Calculated properties

formula; space group; theory; result
trigonal AcAuAsH; #156; r2SCAN meta-GGA; "hole effective mass m_h* in the (001) plane 0.13 m_e; hole effective mass along c 0.51 m_e"
tetragonal K2BaNp2S7; #139; r²SCAN+rVV10; hole effective mass m_h* in the (001) plane 1.0 m_e
monoclinic Cs2Np2SnSe6; #12; r²SCAN+rVV10; "m_h* (∥ a) 3.1 m_e; hole eff. mass (b direction) 3.5 m_e; hole effective mass perpendicular to the ab plane 36 m_e"
Sr3Ti2VO8; P-3m1; r²SCAN+U; hole effective mass m_h* in the (001) plane 3.4 m_e
RbNdSi(CN2)4; I-4; r2SCAN meta-GGA; "hole effective mass m_h* in the (001) plane 3.2 m_e; hole effective mass along c 11 m_e"
Rb4Dy3NpS8; R-3m; r²SCAN+rVV10; "hole effective mass m_h* in the (001) plane 1.4 m_e; hole effective mass along c 26 m_e"
Ca2BN2Cl; Pnma; r2SCAN meta-GGA; "m_h* (∥ a) 1.6 m_e; hole effective mass along c 5.7 m_e; hole eff. mass (b direction) 6.9 m_e"
triclinic USe2I2; #2; r²SCAN+rVV10; "hole mass 13° off [1−1−1] 24 m_e; hole mass 16° off [1−11] 27 m_e"
orthorhombic Bi3GaSe6; #36; r²SCAN+rVV10; "hole effective mass along c 0.49 m_e; m_h* (∥ a) 2.5 m_e; hole eff. mass (b direction) 4.8 m_e"
orthorhombic La3O4Br; #63; r2SCAN meta-GGA; "hole eff. mass (b direction) 3.0 m_e; hole effective mass along c 4.0 m_e; m_h* (∥ a) 12 m_e"
monoclinic CoHC5O4; #12; r2SCAN meta-GGA; "hole mass 11° off [101] 5.6 m_e; hole eff. mass (b direction) 8.2 m_e; hole mass 7° off [10−1] 11 m_e"
SrIn2SnCl6; R3; r²SCAN+rVV10; "hole effective mass m_h* in the (001) plane 1.9 m_e; hole effective mass along c 1.2 m_e"
Rb2RhTe3O12; R-3m; r2SCAN meta-GGA; "hole effective mass m_h* in the (001) plane 4.6 m_e; hole effective mass along c 1.4 m_e"
trigonal SrVTeO6; #163; r2SCAN meta-GGA; hole effective mass m_h* in the (001) plane 5.2 m_e
Ba4SrSn5O15; R-3m; r2SCAN meta-GGA; "hole effective mass m_h* in the (001) plane 2.1 m_e; hole effective mass along c 2.2 m_e"
trigonal Sc2CF2; #164; r²SCAN+rVV10; hole effective mass m_h* in the (001) plane 1.3 m_e
orthorhombic BaLaCuTiO6; #51; r2SCAN meta-GGA; "hole eff. mass (b direction) 0.32 m_e; m_h* (∥ a) 3.9 m_e"
monoclinic CmNbO4; #13; r2SCAN meta-GGA; "hole effective mass at 11° from the normal to the ab plane 6.0 m_e; effective hole mass along a direction 11° from the a axis 9.7 m_e; hole eff. mass (b direction) 11 m_e"
monoclinic Tl3NpSb2Se6; #12; r²SCAN+rVV10; "hole mass 9° off [10−1] 1.3 m_e; hole mass 14° off [101] 2.4 m_e; hole eff. mass (b direction) 6.0 m_e"
SnGeVO6; P42nm; r²SCAN+U; "hole effective mass m_h* in the (001) plane 5.7 m_e; hole effective mass along c 10 m_e"
orthorhombic Ag2SnGeSe4; #31; r²SCAN+rVV10; "m_h* (∥ a) 0.16 m_e; hole eff. mass (b direction) 1.1 m_e; hole effective mass along c 3.3 m_e"
orthorhombic LaRhH4; #71; r2SCAN meta-GGA; "m_h* (∥ a) 0.21 m_e; hole eff. mass (b direction) 2.7 m_e; hole effective mass along c 3.7 m_e"
tetragonal K2AuPuO6; #139; r2SCAN meta-GGA; hole effective mass m_h* in the (001) plane 0.74 m_e
CaSe2; C2/c; r²SCAN+rVV10; "effective hole mass along a direction 4° from the a axis 0.64 m_e; hole eff. mass (b direction) 1.1 m_e; hole effective mass at 4° from the normal to the ab plane 1.5 m_e"